1. CoSnAl2 in Cmcm: GGA-PBEsol compression modulus 114 GPa
2. Al6N5As in R3, +1% biaxial strain in the (0001) plane, other dimensions held: TASK electron effective mass 0.28 mₑ
3. CoAu3In3Sn in Pmm2, spins alternating (010) planes: r²SCAN net magnetization 0.00 μ_B/atom
4. S in C2/c, at 8 GPa: HSE06+D3 calculated Eg 2.59 eV [measured: S (orthorhombic, Fddd) at ambient pressure: band gap 2.6 eV]